Calculated properties

Q: What does rev-vdW-DF2 give for the band of the Mo-C stretch of C bonded to Mo and O (one mode per cell) at the reacting site after the step Mo(CO)6 → Mo(CO)5* + CO on (101)-oriented alpha-cristobalite SiO₂ with 4.9 Q3 Si-OH surface sites per nm² (lateral cell size 1.6 nm²) (remark: such values missed their lab check in r2SCAN+rVV10; the product may have lower forms)?
A: The band position (harmonic approximation) is 476 cm-1.